DFT results

compound; system; functional; remark; result
the reaction RuO(C2H4)F3* → RuOF3* + C2H4* on Ru(0001); -; harmonic transition-state theory on optB88-vdW//rev-vdW-DF2; "the same calculation in rev-vdW-DF2 missed its lab check on barriers; only an estimate, as no saddle converged; further bonds break past the saddle"; "log10 of the forward rate constant in s⁻¹ (200 °C) 8.8; log10 of the forward rate constant in s⁻¹ (300 °C) 9.5; log10 of the forward rate constant in s⁻¹ (400 °C) 10.1; log10 of the backward rate constant in s⁻¹ (300 °C, per site at unit coverages) 5.5"
fragmentation of cyclo[C(CH2CH3)(SiCl3)CHCHCHCH] into ethylcyclopentadienyl and SiCl3 (all species adsorbed) on the Ru/Si-terminated (110) plane of RuSi in its CsCl-type phase; -; harmonic transition-state theory on RPBE//rev-vdW-DF2; "a much lower path may exist; the reactant is unbound in this method, so this means little"; "log10 of the forward rate constant in s⁻¹ (200 °C) -1.8; log10 of the forward rate constant in s⁻¹ (300 °C) 1.0; log10 of the forward rate constant in s⁻¹ (400 °C) 2.9"
decomposition of surface-bound WHBr to surface-bound WH and bromine adatom on W(110); -; harmonic transition-state theory on r²SCAN+rVV10//rev-vdW-DF2; the same calculation in rev-vdW-DF2 missed its lab check on barriers; "log10 of the forward rate constant in s⁻¹ (200 °C) 8.2; log10 of the forward rate constant in s⁻¹ (300 °C) 9.0; log10 of the forward rate constant in s⁻¹ (400 °C) 9.6; log10 of the backward rate constant in s⁻¹ (300 °C, per site at unit coverages) 11.0"
reaction Mo(PhMe)* → Mo(cyclo[C(CH2)CHCHCHCHCH])* + H* on Mo(110); -; harmonic transition-state theory on RPBE//rev-vdW-DF2; -; "log10 of the forward rate constant in s⁻¹ (200 °C) 8.5; log10 of the forward rate constant in s⁻¹ (300 °C) 9.2; log10 of the forward rate constant in s⁻¹ (400 °C) 9.8; log10 of the backward rate constant in s⁻¹ (300 °C, per site at unit coverages) 3.6"
decomposition of adsorbed CHNH2 to adsorbed NH2 and adsorbed CH on Hf/N-terminated HfN(100); -; harmonic transition-state theory on rev-vdW-DF2; "this method missed its lab check on barriers; the program warned about an electronic state"; "log10 of the forward rate constant in s⁻¹ (200 °C) 4.2; log10 of the forward rate constant in s⁻¹ (300 °C) 5.8; log10 of the forward rate constant in s⁻¹ (400 °C) 6.9; log10 of the backward rate constant in s⁻¹ (300 °C, per site at unit coverages) -0.1"
hydrogenation of the surface acac ligand to Hacac* by N2H4*, leaving NH2NH*, on Cu(111); Hacac: acetylacetone (enol), acac: acetylacetonate; harmonic transition-state theory on rev-vdW-DF2; "this method missed its lab check on barriers; a lower minimum lies just before the saddle"; "log10 of the forward rate constant in s⁻¹ (200 °C, per site at unit coverages) 8.6; log10 of the forward rate constant in s⁻¹ (300 °C, per site at unit coverages) 9.1; log10 of the forward rate constant in s⁻¹ (400 °C, per site at unit coverages) 9.5"
SiBr2Cl(ads) → SiBr2(ads) + Cl(ads) on Si-terminated Mo5Si3(110); -; harmonic transition-state theory on optB88-vdW//rev-vdW-DF2; "the same calculation in rev-vdW-DF2 missed its lab check on barriers; further bonds break past the saddle"; "log10 of the forward rate constant in s⁻¹ (200 °C) 10.1; log10 of the forward rate constant in s⁻¹ (300 °C) 10.6; log10 of the forward rate constant in s⁻¹ (400 °C) 10.9; log10 of the backward rate constant in s⁻¹ (300 °C, per site at unit coverages) 2.7"
the reaction Ti(NH2)F4* → Ti(NH2)F3* + F* on N/Ti-terminated TiN(100); -; harmonic transition-state theory on rev-vdW-DF2; this method missed its lab check on barriers; "log10 of the forward rate constant in s⁻¹ (200 °C) -1.4; log10 of the forward rate constant in s⁻¹ (300 °C) 1.1; log10 of the forward rate constant in s⁻¹ (400 °C) 2.8; log10 of the backward rate constant in s⁻¹ (300 °C, per site at unit coverages) 0.6"
the reaction NH3* + Cl* → NH2* + HCl* on Si-terminated MnP-type RhSi(011) (axes b < a < c); -; harmonic transition-state theory on optB88-vdW//rev-vdW-DF2; "the same calculation in rev-vdW-DF2 missed its lab check on barriers; a lower minimum lies just before the saddle"; "log10 of the forward rate constant in s⁻¹ (200 °C, per site at unit coverages) 2.0; log10 of the forward rate constant in s⁻¹ (300 °C, per site at unit coverages) 4.1; log10 of the forward rate constant in s⁻¹ (400 °C, per site at unit coverages) 5.6"
reaction Rh(cod)* + O* → Rh* + cyclo[CH(O)CH2CH2CHCHCH2CH2CH]* on Rh(211); cod: 1,5-cyclooctadiene; harmonic transition-state theory on r²SCAN+rVV10//rev-vdW-DF2; "the same calculation in rev-vdW-DF2 missed its lab check on barriers; the saddle has no imaginary mode on a rigid slab; the saddle is only one stage's, and another may be higher; DFT didn't follow the whole path; the slab's lower magnetic state isn't used"; "log10 of the forward rate constant in s⁻¹ (200 °C, per site at unit coverages) -17.2; log10 of the forward rate constant in s⁻¹ (300 °C, per site at unit coverages) -12.3; log10 of the forward rate constant in s⁻¹ (400 °C, per site at unit coverages) -8.8; log10 of the backward rate constant in s⁻¹ (300 °C, per site at unit coverages) -3.3"
the reaction CH3CH2CH2* → CH3CHCH2* + H* on Ni/Si-terminated NiSi(010) (axes b < a < c); -; harmonic transition-state theory on optB88-vdW//rev-vdW-DF2; the same calculation in rev-vdW-DF2 missed its lab check on barriers; "log10 of the forward rate constant in s⁻¹ (200 °C) 1.7; log10 of the forward rate constant in s⁻¹ (300 °C) 3.8; log10 of the forward rate constant in s⁻¹ (400 °C) 5.2; log10 of the backward rate constant in s⁻¹ (300 °C, per site at unit coverages) -0.1"
the reaction Al(CH3CH(CH2)CH3)2(N(CH3)2)* → Al(CH3CH(CH2)CH3)2* + N(CH3)2* on Al/Sc-terminated Al3Sc(111); -; harmonic transition-state theory on optB88-vdW//rev-vdW-DF2; the same calculation in rev-vdW-DF2 missed its lab check on barriers; "log10 of the forward rate constant in s⁻¹ (200 °C) 5.8; log10 of the forward rate constant in s⁻¹ (300 °C) 7.1; log10 of the forward rate constant in s⁻¹ (400 °C) 8.0; log10 of the backward rate constant in s⁻¹ (300 °C, per site at unit coverages) 7.5; log10 of the reaction probability per collision from the gas (300 °C) 0.0"
reaction Mo(CH3NCH2)(N(CH3)2)3* → Mo(N(CH3)2)3* + CH3NCH2* on Si-terminated tetragonal MoSi2(112); -; harmonic transition-state theory on optB88-vdW//rev-vdW-DF2; "the same calculation in rev-vdW-DF2 missed its lab check on barriers; the saddle has no imaginary mode on a rigid slab; the surface itself rearranges"; "log10 of the forward rate constant in s⁻¹ (200 °C) 5.3; log10 of the forward rate constant in s⁻¹ (300 °C) 6.5; log10 of the forward rate constant in s⁻¹ (400 °C) 7.3; log10 of the backward rate constant in s⁻¹ (300 °C, per site at unit coverages) -7.9"
reaction Ru(acac)* + H* → Ru* + Hacac* on Al-terminated RuAl(100); Hacac: acetylacetone (enol), acac: acetylacetonate; harmonic transition-state theory on r²SCAN+rVV10//rev-vdW-DF2; "the same calculation in rev-vdW-DF2 missed its lab check on barriers; the barrier may be far too high, as the path may not begin at the reactant's lowest pose; only an estimate, as no saddle converged"; "log10 of the forward rate constant in s⁻¹ (200 °C, per site at unit coverages) -4.9; log10 of the forward rate constant in s⁻¹ (300 °C, per site at unit coverages) -1.6; log10 of the forward rate constant in s⁻¹ (400 °C, per site at unit coverages) 0.7; log10 of the backward rate constant in s⁻¹ (300 °C, per site at unit coverages) 4.4"
reaction Mo(N(CH3)2)2(NH)* → Mo(N(CH3)2)(NH)* + N(CH3)2* on Mo/N-terminated β-Mo2N(001); -; harmonic transition-state theory on RPBE//rev-vdW-DF2; only an estimate, as no saddle converged; "log10 of the forward rate constant in s⁻¹ (200 °C) 6.7; log10 of the forward rate constant in s⁻¹ (300 °C) 7.8; log10 of the forward rate constant in s⁻¹ (400 °C) 8.6; log10 of the backward rate constant in s⁻¹ (300 °C, per site at unit coverages) 5.5"
reaction CHC* → CH* + C* on Si-terminated ZrSi2(021) (axes c < a < b); -; harmonic transition-state theory on rev-vdW-DF2; this method missed its lab check on barriers; "log10 of the forward rate constant in s⁻¹ (200 °C) 1.4; log10 of the forward rate constant in s⁻¹ (300 °C) 3.5; log10 of the forward rate constant in s⁻¹ (400 °C) 4.9; log10 of the backward rate constant in s⁻¹ (300 °C, per site at unit coverages) -3.0"
AlHF(ads) → AlH(ads) + F(ads) on Al-terminated Al3Ti(110); -; harmonic transition-state theory on r²SCAN+rVV10//rev-vdW-DF2; the same calculation in rev-vdW-DF2 missed its lab check on barriers; "log10 of the forward rate constant in s⁻¹ (200 °C) 6.7; log10 of the forward rate constant in s⁻¹ (300 °C) 7.8; log10 of the forward rate constant in s⁻¹ (400 °C) 8.6; log10 of the backward rate constant in s⁻¹ (300 °C, per site at unit coverages) 11.2"
the reaction cyclo[CH2CH2CH2CHCH]* → cyclo[CH2CH2CHCHCH]* + H* on Si-terminated TaSi2(10-12); -; harmonic transition-state theory on RPBE//rev-vdW-DF2; -; "log10 of the forward rate constant in s⁻¹ (200 °C) 5.9; log10 of the forward rate constant in s⁻¹ (300 °C) 7.2; log10 of the forward rate constant in s⁻¹ (400 °C) 8.1; log10 of the backward rate constant in s⁻¹ (300 °C, per site at unit coverages) 8.1; log10 of the reaction probability per collision from the gas (300 °C) -11.0"
decomposition of surface-bound CCO to surface-bound C2 and oxygen adatom on Ni(111); -; harmonic transition-state theory on rev-vdW-DF2; this method missed its lab check on barriers; "log10 of the forward rate constant in s⁻¹ (200 °C) -11.8; log10 of the forward rate constant in s⁻¹ (300 °C) -7.7; log10 of the forward rate constant in s⁻¹ (400 °C) -4.8; log10 of the backward rate constant in s⁻¹ (300 °C, per site at unit coverages) -2.1"
the reaction Al(CH2CHCH2)(N(CH3)2)* → Al(CH2CHCH2)* + N(CH3)2* on Al/Ir-terminated IrAl(110); -; harmonic transition-state theory on r²SCAN+rVV10//rev-vdW-DF2; the same calculation in rev-vdW-DF2 missed its lab check on barriers; "log10 of the forward rate constant in s⁻¹ (200 °C) 2.3; log10 of the forward rate constant in s⁻¹ (300 °C) 4.4; log10 of the forward rate constant in s⁻¹ (400 °C) 5.8; log10 of the backward rate constant in s⁻¹ (300 °C, per site at unit coverages) 9.7"
HCOOH(ads) → HCO(ads) + OH(ads) on Ir(211); -; harmonic transition-state theory on RPBE//rev-vdW-DF2; -; "log10 of the forward rate constant in s⁻¹ (200 °C) 4.6; log10 of the forward rate constant in s⁻¹ (300 °C) 5.9; log10 of the forward rate constant in s⁻¹ (400 °C) 6.8; log10 of the backward rate constant in s⁻¹ (300 °C, per site at unit coverages) -0.8; log10 of the reaction probability per collision from the gas (300 °C) -6.8"
elementary step Al(CH3)3Cl* + * → Al(CH3)3* + Cl* on θ-CuAl2(001) with Al termination; -; harmonic transition-state theory on rev-vdW-DF2; "this method missed its lab check on barriers; no saddle, as the path falls straight to the products"; "log10 of the forward rate constant in s⁻¹ (200 °C) 8.4; log10 of the forward rate constant in s⁻¹ (300 °C) 8.7; log10 of the forward rate constant in s⁻¹ (400 °C) 9.0; log10 of the backward rate constant in s⁻¹ (300 °C, per site at unit coverages) 7.1"
reaction Rh(Me-amd)* + H* → Rh* + HMe-amd* on Al/Rh-terminated RhAl(110); HMe-amd: N,N'-dimethylacetamidine, Me-amd: N,N'-dimethylacetamidinate; harmonic transition-state theory on rev-vdW-DF2; "this method missed its lab check on barriers; the saddle is only one stage's, and another may be higher; a lower path, on which other bonds change too, may exist; DFT didn't follow the whole path"; "log10 of the forward rate constant in s⁻¹ (200 °C, per site at unit coverages) -0.5; log10 of the forward rate constant in s⁻¹ (300 °C, per site at unit coverages) 2.0; log10 of the forward rate constant in s⁻¹ (400 °C, per site at unit coverages) 3.7; log10 of the backward rate constant in s⁻¹ (300 °C, per site at unit coverages) 8.0"
the reaction CH3C(O)CHC(CH2)O* + O* → CH2C(O)CHC(CH2)O* + OH* on Co(0001); -; harmonic transition-state theory on optB88-vdW//rev-vdW-DF2; "the same calculation in rev-vdW-DF2 missed its lab check on barriers; the barrier may be too low, as DFT didn't follow the whole path"; "log10 of the forward rate constant in s⁻¹ (200 °C, per site at unit coverages) 3.1; log10 of the forward rate constant in s⁻¹ (300 °C, per site at unit coverages) 4.8; log10 of the forward rate constant in s⁻¹ (400 °C, per site at unit coverages) 6.0; log10 of the backward rate constant in s⁻¹ (300 °C, per site at unit coverages) 7.1"